Computed values

NiS2 in P21/c was studied in r2SCAN+rVV10, where its average Bader charge of Ni equals 0.58 e and its average Bader charge of S equals -0.29 e.

Within r2SCAN+rVV10, C20H24N2O10 in P-1 is found to have a K/μ of 2.53, a longitudinal sound velocity of 4.85 km s⁻¹, a shear wave velocity of 2.47 km s⁻¹, an average acoustic velocity of 2.76 km s⁻¹, a Debye characteristic temperature of 407 K and a minimum lattice thermal conductivity κ_min of 1.3 W/m·K.